Simulation summary

## thermally activated (plasma-free) ALD of NiSi on NiSi(111) exposing both Ni and Si, half-cycles in the order NiCl2, SiH3Cl, doses: 10 Pa for 2 s then 100 Pa for 10 s, with 5 s purges
a mean-field microkinetic model on optB88-vdW//rev-vdW-DF2 (worse than guessing on published processes) results
remark: this model missed its lab check; growth from the precursor alone may be false; some by-products' volatility is assumed; self-limited growth; the amount may depend on the film's assumed reach
net Ni growth per cycle (300 °C): 16 atoms/nm²
net Si growth per cycle (300 °C): 16 atoms/nm²
net Ni growth per cycle (400 °C): 26 atoms/nm²
net Si growth per cycle (400 °C): 31 atoms/nm²